Calculated properties

At the vdW-DF2 level, CaGeI<sub>4</sub> (C2/m) shows a volume of 42.3 Å³ per atom.